Simulation summary

Crystal & Space group & Theory & Result & experiment \\
\hline
LuSbSe3 & #62 & r2SCAN+rVV10 & density 7.04 g/cm³; energy above competing phases 48 meV/atom; cohesive energy 4.24 eV/atom & - \\
CsLi2TaS4 & #40 & HSE06 & computed least direct gap 3.83 eV & - \\
Mn(OH)3 & P1 & r2SCAN+rVV10 & volume 7.4 Å³/atom & - \\
Si3O4F4 & #140 & r2SCAN & electronic permittivity by r2SCAN 1.84 & - \\
Ti2B2Sb & #187 & PBE & net moment 0.00 μB/atom & - \\
Cr4ReB3 & #140 & r2SCAN & energy of formation -0.19 eV/atom & - \\
CaO·H2O & #62 & PBE & computed least direct gap 4.90 eV & - \\
GdMnSi & #129 & r2SCAN & shear modulus 59.3 GPa; Young's modulus 143 GPa & - \\
LuAP & #15 & HSE06 & computed least direct gap 6.03 eV; density 6.75 g/cm³; energy above competing phases 54 meV/atom & LuAlO3 (perovskite, Pnma): density = 8.34 g/cm³ (single crystal) \\
NdHfN2 & #227 & PBE & density 10.36 g/cm³; energy above competing phases 15 meV/atom; states at Fermi level 0.19 per eV per atom & - \\
KHfO2F & #123 & HSEsol & computed band gap 4.59 eV & - \\
KNaSO4 & #82 & HSE06 & energy of formation -1.87 eV/atom & - \\